Simulation summary

Zr3HfAl2C2 (P-3m1, trigonal) by SevenNet-l3i5 (machine-learned potential) → volume 17.4 Å³ per atom
Ga7Ge5 (Cm, monoclinic) by GGA-PBEsol → volume 18.3 Å³ per atom
V4AlGa (Cmmm, orthorhombic) by PET-OMat-S (machine-learned potential) → volume 14.1 Å³ per atom
Ta4Pt5Pd (P4/mmm, tetragonal), ε_[100] = +4.5%, uniaxial by EAM (force field) → volume 16.4 Å³ per atom
Rb2AgAuCl5F (Fmm2, orthorhombic) by r²SCAN → volume 26.7 Å³ per atom
ZnAl4Sb4S (R3m, rhombohedral) by r²SCAN → volume 27.7 Å³ per atom
GeTiS2Te2 (P-3m1) by vdW-DF-C09 → volume 22.2 Å³ per atom
Ca2AlTaO6 (Fm-3m, cubic) by SevenNet-0+D3(BJ) (machine-learned potential) → volume 11.4 Å³ per atom
HfZrNi2Si4 (P4mm) by r²SCAN → volume 15.0 Å³ per atom
Zn2Pb2As3P (C2) by GGA-PBEsol → volume 25.5 Å³ per atom
MoIrCo6 (P4/mmm, tetragonal) by PET-OMat-S (machine-learned potential) → volume 11.6 Å³ per atom
Fe4Ni5 (I4/m, tetragonal), pressurized to 10 GPa by r²SCAN → volume 10.7 Å³ per atom
BaIrGeO6 (P312, trigonal), +1% (0001) biaxial strain by MACE-MPA-0 (machine-learned potential) → volume 15.4 Å³ per atom
Cr3W6Ta2 (C2/m, monoclinic) by HISS → volume 15.1 Å³ per atom
TaFeGa5 (P4/mmm, tetragonal) by GGA-PBEsol → volume 15.0 Å³ per atom
Zr2WSi2 (P4/mbm, tetragonal) by MACE-MPA-0 (machine-learned potential) → volume 16.9 Å³ per atom
CdMnOS (P4/nmm) by r²SCAN (remark: not the ground state) → volume 17.4 Å³ per atom
GaAl3P2Sb2 (Amm2), -2% uniaxial strain along [001] by r²SCAN → volume 24.4 Å³ per atom
TiMoCo6 (P4/mmm), P4/mmm order with 67% unlike pairs by EAM (force field) → volume 12.5 Å³ per atom
Co2Al3 (P63/mmc, hexagonal), pressurized to 6 GPa by GGA-PBEsol → volume 13.7 Å³ per atom
Zr6C (P-31m, trigonal) by HSE → volume 21.2 Å³ per atom
Ag4CuAuTa2Te8 (I-4m2, tetragonal) by PET-OMat-S (machine-learned potential) → volume 32.5 Å³ per atom
PbIn2O4 (Fd-3m, cubic) by LDA → volume 14.8 Å³ per atom
NiMo5Ir2 (P-4m2, tetragonal) by SevenNet-l3i5 (machine-learned potential) → volume 15.1 Å³ per atom